DFT results

Q: What does r²SCAN+SOC give for the (0001) surface of PtPd3Bi8 (R-3) (11.7 Å film)?
A: The workfunction is 3.95 eV.

Q: What does HSE12 give for the (110) surface plane of Sc$_{5}$Ag$_{4}$Al (P4/mmm) (9.6 Å film)?
A: The workfunction is 3.72 eV.

Q: What does HSE06 give for the (001) surface plane of CaCuP$_{2}$ (Cmcm) (12.8 Å film) (remark: doubtful: the cells may differ in a second way, such as a distortion that only some of them made, so their differences needn't come from the stated change)?
A: The workfunction is 4.07 eV.

Task: estimate the HSE06 result for the (001) surface of MgAu6Zn5 (Immm) (19.7 Å film).
Answer: workfunction 4.81 eV

Task: estimate the HSE06 result for the (010) surface plane of ScBiS$_{2}$ (C2/c) (9.1 Å film).
Answer: workfunction 4.41 eV

Task: estimate the r²SCAN+rVV10 result for the (100) surface of Ti2RuCoSi2 (Pmn21) (7.6 Å film).
Answer: workfunction 4.51 eV

Q: What does r²SCAN+SOC give for the (11-20) surface of Zr3TaC2N2 (R-3m) (4.8 Å film)?
A: The workfunction is 3.26 eV.

Task: estimate the HSE06 result for the (010) surface plane of Bi$_{3}$AsSe$_{2}$ (C2/c) (20.7 Å film).
Answer: workfunction 3.73 eV

Task: estimate the HSE06 result for the (100) surface plane of Fe$_{2}$Ir (C2/m) (16.7 Å film).
Answer: workfunction 4.19 eV

Q: What does PBEsol+SOC give for the (11$\bar{2}$0) surface plane of Ir$_{3}$Co (R$\bar{3}$m) (6.7 Å film)?
A: The workfunction is 4.78 eV.

Task: estimate the r2SCAN result for the (100) surface of AuAl (Pnma) (15.5 Å film).
Answer: workfunction 4.36 eV

Q: What does PBEsol give for the (10$\bar{1}$0) surface plane of Y$_{3}$FeAl$_{3}$Sn$_{2}$ (P$\bar{6}$2m) (12.4 Å film)?
A: The workfunction is 3.47 eV.

Q: What does HSE06 give for the (110) surface plane of Ru$_{3}$GeSi$_{2}$ (P4/mmm) (4.2 Å film)?
A: The workfunction is 4.71 eV.

Q: What does OFR2 give for the (100) surface plane of SrNi$_{2}$Ga$_{2}$ (P4/nmm) (4.2 Å film)?
A: The workfunction is 2.36 eV.

Q: What does PBEsol give for the (100) surface plane of UGeTe (I4/mmm) (8.1 Å film)?
A: The workfunction is 4.12 eV.

Q: What does PBEsol give for a (11$\bar{2}$0)-oriented film of MgHfAs$_{2}$ (about 8 Å thick (on the ordered crystal's own axes))?
A: The workfunction is 4.33 eV.

Q: What does HSE06 give for the (110) surface plane of Nb$_{3}$Cr (Fm$\bar{3}$m) (11.2 Å film)?
A: The workfunction is 4.58 eV.

Task: estimate the r2SCAN result for the (10-10) surface of BaRhPt2Ga4 (R-3m) (3.7 Å film).
Answer: workfunction 3.81 eV

Q: What does r²SCAN+rVV10 give for the (110) surface plane of Ge$_{2}$C (I4$_{1}$/amd) (14.7 Å film)?
A: The workfunction is 5.16 eV.

Q: What does PBEsol give for the (11$\bar{2}$0) surface plane of Sc$_{4}$C$_{2}$F (R$\bar{3}$m) (4.9 Å film)?
A: The workfunction is 3.02 eV.

Task: estimate the r2SCAN result for a (001)-oriented film of RuGaO$_{4}$ (about 8 Å thick ({101} on the underlying tetragonal axes)) (remark: doubtful).
Answer: workfunction 6.14 eV

Task: estimate the PBEsol result for the (10$\bar{1}$0) surface plane of Ag$_{7}$Cu$_{2}$ (P$\bar{3}$m1) (9.8 Å film).
Answer: workfunction 4.44 eV

Q: What does PBEsol give for the (11$\bar{2}$0) surface plane of Nb$_{4}$InB$_{2}$P (P$\bar{6}$m2) (4.9 Å film)?
A: The workfunction is 4.10 eV.

Task: estimate the AM05 result for a (100)-oriented film of zirconium monosulfide (ZrS) (about 9 Å thick).
Answer: workfunction 3.02 eV